Computed values

At the r2SCAN+rVV10 level, Ag2 S1 Te3 Y2 (Cm, #8) shows a bandgap pressure coefficient αP of -20.7 meV/GPa, a calculated ∂Eg/∂(ln V) of 1.10 eV, a calculated change in the smallest direct energy gap per unit volumetric strain of 1.10 eV and a bulk modulus of elasticity of 53.2 GPa.
At the r2SCAN level, Cr3 Ge1 N1 (P4̄2₁m, #113) shows a plasma frequency of 2.05 eV, an RMS Fermi velocity of 2.07 ×10⁵ m/s, a λ × ρ0 of 26.4 ×10⁻¹⁶ Ω m², a minimum unscreened plasma frequency of 1.48 eV, a maximum plasma energy ħω_p of 2.29 eV and a ρ × λ (best axis) of 22.1 ×10⁻¹⁶ Ω m².
According to r2SCAN+U, Ca1 Mn1 O8 P2 (P3̄, #147) has a magnetic moment per atom of 0.25 μB/atom.
At the r2SCAN+rVV10 level, C₅H₅AgO₄ (P2₁, #4) shows a hole effective mass along [010] of 1.6 m0.